O vacancy decorated with NH near the interface of amorphous Al2O3 on amorphous InGaZnO4, 2.0 Å into the amorphous Al2O3 from interface 1 by TASK (remark: one site in one model; a metastable level in HSE06; includes a wider rearrangement of the stack; the same calculation in HSE06 missed its lab check) -> transition level above valence band of amorphous InGaZnO4 (+2/+1) 1.16 eV
missing O atom near the interface of amorphous SiO2 with amorphous InGaZnO4, 2.2 Å into the amorphous InGaZnO4 from interface 1, at a site bonded to 1 Ga + 1 In + 1 Zn by DFT-HSE06 (remark: one site in one model; one charge is only metastable; the glass itself may hold the carrier; a lower structure may be missing; this method missed its lab check) -> transition level above valence band of amorphous InGaZnO4 (+2/+1) 3.27 eV, transition level below conduction band of amorphous InGaZnO4 (+2/+1) -0.64 eV, transition level above valence band of amorphous SiO2 (+2/+1) 3.64 eV, transition level below conduction band of amorphous SiO2 (+2/+1) 3.83 eV
O vacancy with 2 Y substituting for 2 neighboring Hf near the a-HfO2/a-InGaZnO4 interface, 0.0 Å into the amorphous HfO2 from interface 1 by HISS (remark: one site in one model; a metastable level in HSE06; includes a wider rearrangement of the stack; the same calculation in HSE06 missed its lab check) -> transition level above valence band of amorphous InGaZnO4 (-1/-2) 3.15 eV